La3GaO (P4/mmm) | rMS-RPBEl | computed energy gap 0.0 eV
AgGaOS (P2₁/c) | DFT-r2SCAN | electron effective mass m* 0.33 m_0
GdNbO4 (C2/c), Ag substituting for Nb, 1 in 4 | DFT-PBEsol | unit cell dimension a 6.932 Å | b-axis length 10.93 Å | lattice parameter c 5.067 Å | average distance from the dopant site to its 4 nearest neighbors 2.000 Å | relative change in volume per atom -0.194 %
Rb2PdCl3I (Amm2), (110) surface, 6.2 Å film | DFT-HSE06 | computed minimum direct energy gap 2.807 eV
tetradymite-type Sb2SeTe2 (R-3m), Al substituting for Sb, 12.5% Al | r²SCAN+rVV10 | unit cell dimension a 4.180 Å | lattice parameter c 30.23 Å | average distance from the dopant site to its 6 nearest neighbors 2.740 Å | relative change in volume per atom -1.567 %
VCl3 (R-3) | vdW-DF2 | net magnetization 0.5 Bohr magnetons per atom
Mn2CoNi5 (P4/mmm), neutral Mn vacancy (next to 12 Ni), 32-atom cell, from the pure elements | DFT-PBEsol | defect formation energy 2.2 eV
SrLaIn (P6₃/mmc), (101̄0) facet, 9.7 Å film | DFT-HSE06 (remark: doubtful: the k-mesh, or the interpolation on it, may be too coarse) | work function Φ 3.3 eV
Zr₃CAs (Cmcm), (110) facet, 13.3 Å film | r²SCAN+rVV10 | density of states within about 0.2 eV of the Fermi energy 0.604 states/eV per atom
Zr₂TiRuN₄ (P2₁/m) | DFT-r2SCAN | volume per atom 11 A^3/atom
Hf₄Zr₄Ir₄Co₃Ni (P4̄3m) | DFT-HSE06 (remark: not the ground state) | computed energy gap 0.0 eV
SrMg₂Zn₉ (C2/m) | r²SCAN+rVV10 | density of states within about 0.4 eV of the Fermi energy 0.276 states/eV per atom
Sc2N (I41/amd) | DFT-PBEsol | computed energy gap 0.0 eV
BaIrNiZn (R3m), substitutional gallium impurity at the zinc site (GaZn), 1 in 8 | DFT-r2SCAN | density of states within about 0.4 eV of the Fermi energy 0.615 states/eV per atom
NbPt₂Se₂STe₃ (Cm) | DFT-HSE06 (remark: doubtful: it includes the strain energy of another functional's geometry) | E_form -0.5 eV atom⁻¹
Sc₂VRh₅B₂ (P4/mbm), neutral rhodium vacancy defect (Va(Rh)) (4-fold site), 40-atom cell | DFT-PBEsol | density of states within about 0.4 eV of the Fermi energy 0.587 states/eV per atom | DOS spin polarization near EF 23.08 % | M_tot per cell 2.329 μ_B | highest spin moment of any atom 0.542 μ_B